PET-MAD-S 1.6 (machine-learned potential) run on lithium gold chloride (Li4AuCl3) (Pm-3m) finished: longitudinal sound velocity vl (polycrystalline) = 3.888 km s⁻¹, S-wave velocity of the polycrystalline material = 2.251 km s⁻¹, Debye temperature from elastic constants = 284.9 K
optB88-vdW run on RbGeSbBr6 (P312) (remark: doubtful: it relaxed to a cell whose proportions differ from the given one's by over 8%) finished: minimum optical phonon frequency ω_min at the Γ point (imaginary modes negative) = -26.18 cm-1
r2SCAN run on BiNa3Sb2Te6 (C2/m) (remark: doubtful) finished: static dielectric constant ε0 = 62.5
PET-MAD-S 1.6+D3(BJ) (machine-learned potential) run on AsSeCl (P3m1), (0001) biaxial strain, ε = +1.5% finished: mean atomic volume = 24.2 Å3/atom
PBEsol run on Ca2VN3 (C2/c) finished: mean atomic volume = 13.9 Å3/atom
v2-sregTM run on SnCdSeO6 (P312) finished: computed minimum direct energy gap = 1.708 eV
HISS run on Y-Ni-Zn compound Y2NiZn (Fm-3m) finished: average DOS within approximately ±0.2 eV of the Fermi level = 0.472 states/eV per atom, mean magnitude of the group velocity on the Fermi surface = 5.949 10⁵ m/s
HSE06 run on copper silicide (Cu3Si) (P4/mmm), cell parameters taken from Ru3Si finished: average DOS within approximately ±0.2 eV of the Fermi level = 0.240 states/eV per atom, mean magnitude of the group velocity on the Fermi surface = 9.185 10⁵ m/s
r2SCAN run on Y3Si2N3O4 (I-4m2) finished: effective mass of electrons = 0.45 m_e
TPSS run on WNi3Cd2 (P4/mmm) finished: average DOS within approximately ±0.2 eV of the Fermi level = 0.585 states/eV per atom
PBEsol run on praseodymium aluminum selenide (PrAlSe2) (Pm), cell parameters taken from PrGaSe2 finished: largest atomic spin magnetic moment = 1.953 μB
LDA run on Nb2TaS2Se4 (P3m1) finished: heat of formation = -0.97 eV per atom
PET-MAD-S 1.6 (machine-learned potential) run on In4As3Bi (Amm2) finished: mean atomic volume = 30.7 Å3/atom
PBEsol run on PdRuF6 (R-3) (remark: doubtful: a reported test of magnetic order or of stability may not show what is said of it) finished: largest atomic spin magnetic moment = 1.048 μB
PBEsol run on W-Al compound WAl (P4/nmm), cell parameters taken from WSi finished: minimum optical phonon frequency ω_min at the Γ point (imaginary modes negative) = 178.4 cm-1
HSE06 run on Hf-Mg compound HfMg5 (P2/m) finished: average DOS within approximately ±0.4 eV of the Fermi level = 0.492 states/eV per atom